DFT results

HSE06 predicts that monoclinic Ca₃MgO₁₂ in C2 has an average distance d_avg from Ca to the 12 nearest atoms of 2.629 angstrom and an average distance d_avg from Mg to the 12 nearest atoms of 2.498 angstrom.